Computed values

When gaseous SnMe3(NC4H8)⁺ (doublet, cation of: trimethyl(pyrrolidino)tin) is calculated with ωB97X-D3(BJ), the Sn–C interatomic distance (central atom to ligand) is 2.111 Å, the r(Sn-N) is 2.183 Å, the min ∠C-Sn-C is 117 °, the widest C–Sn–C angle is 118 °, the smallest angle subtended at tin by its carbon and nitrogen neighbours is 100 ° and the largest ∠C–Sn–N is 101 °.

When gaseous SnMe2I⁺ (singlet, cation of: iododimethyltin) is calculated with ωB97X-D3(BJ), the Sn–C interatomic distance (central atom to ligand) is 2.101 Å, the r(Sn-I) is 2.557 Å, the angle between two Sn–C bonds is 129 ° and the C–Sn–I angle is 116 °.

When gaseous SnEt3 is calculated with PBE0-D3(BJ), the Sn-C bond distance, center to ligand is 2.183 Å, the IAO partial charge of the central Sn atom is 0.76 e and the atoms-in-molecules (AIM) charge of the central Sn atom is 1.08 e.

When gaseous SnMeF (name: fluoro(methyl)tin) is calculated with ωB97X-D3(BJ), the r(Sn-C) is 2.163 Å, the r(Sn-F) is 1.954 Å and the C–Sn–F angle is 93 °.

We ran ωB97X-D3(BJ) on gaseous SnMe(OH)⁻ (doublet, anion of: hydroxo(methyl)tin) and found that its r(Sn-C) is 2.244 Å, its r(Sn-O) is 2.084 Å and its C–Sn–O angle is 92 °.

When gaseous SnMeF3⁺ (doublet, cation of: trifluoro(methyl)tin) is calculated with ωB97X-D3(BJ), the r(Sn-C) is 2.410 Å, the Sn–F interatomic distance (central atom to ligand) is 1.857 Å, the C–Sn–F angle is 100 ° and the angle between two Sn–F bonds is 117 °.

When gaseous Sn(iPr)(NMe2)⁺ (doublet, cation of: (dimethylamido)(isopropyl)tin) is calculated with ωB97X-D3(BJ), the Sn–C interatomic distance (central atom to ligand) is 2.415 Å, the r(Sn-N) is 1.969 Å and the C–Sn–N angle is 104 °.

When gaseous SnMe(NH2)⁺ (doublet, cation of: amido(methyl)tin) is calculated with ωB97X-D3(BJ), the r(Sn-C) is 2.178 Å, the r(Sn-N) is 1.945 Å and the C–Sn–N angle is 113 °.

When gaseous Sn(CH2Ph)Cl3 is calculated with PBE0-D3(BJ), the Sn-C bond distance, center to ligand is 2.147 Å, the Sn-Cl bond distance, center to ligand is 2.318 Å, the IAO partial charge of the central Sn atom is 1.26 e and the atoms-in-molecules (AIM) charge of the central Sn atom is 1.90 e.

We ran ωB97X-D3(BJ) on gaseous SnEtCl (name: chloro(ethyl)tin) and found that its Sn–C interatomic distance (central atom to ligand) is 2.171 Å, its r(Sn-Cl) is 2.371 Å and its C–Sn–Cl angle is 94 °.

When gaseous SnMe2I2⁻ (doublet, anion of: diiododimethyltin) is calculated with ωB97X-D3(BJ), the Sn–C interatomic distance (central atom to ligand) is 2.163 Å, the Sn–I interatomic distance (central atom to ligand) is 2.897 Å, the angle between two Sn–C bonds is 104 °, the smallest angle subtended at tin by its carbon and iodine neighbours is 96 °, the largest ∠C–Sn–I is 97 ° and the angle between two Sn–I bonds is 159 °.

We ran ωB97X-D3(BJ) on gaseous SnMe2Br2 (name: dibromodimethyltin) and found that its Sn–C interatomic distance (central atom to ligand) is 2.114 Å, its Sn–Br interatomic distance (central atom to ligand) is 2.463 Å, its angle between two Sn–Br bonds is 106 °, its smallest angle subtended at tin by its bromine and carbon neighbours is 107 °, its largest ∠Br–Sn–C is 108 ° and its angle between two Sn–C bonds is 120 °.

We ran ωB97X-D3(BJ) on gaseous SnMe2(NH2)2 (name: diamidodimethyltin) and found that its Sn–C interatomic distance (central atom to ligand) is 2.119 Å, its Sn–N interatomic distance (central atom to ligand) is 2.034 Å, its angle between two Sn–C bonds is 117 °, its C–Sn–N angle is 106 ° and its angle between two Sn–N bonds is 115 °.

We ran ωB97X-D3(BJ) on gaseous Sn(iPr)⁺ (singlet, cation of: isopropyltin) and found that its Sn–C interatomic distance (central atom to ligand) is 2.110 Å.

We ran PBE0-D3(BJ) on gaseous SnMe3(GeH3) and found that its Sn-C bond distance, center to ligand is 2.150 Å, its Sn-Ge bond distance, center to ligand is 2.602 Å, its IAO partial charge of the central Sn atom is 0.96 e and its atoms-in-molecules (AIM) charge of the central Sn atom is 1.33 e.

We ran ωB97X-D3(BJ) on gaseous SnMe3(OMe)⁺ (doublet, cation of: methoxotrimethyltin) and found that its Sn–C interatomic distance (central atom to ligand) is 2.104 Å, its r(Sn-O) is 2.233 Å, its angle between two Sn–C bonds is 119 °, its smallest angle subtended at tin by its carbon and oxygen neighbours is 95 ° and its largest ∠C–Sn–O is 100 °.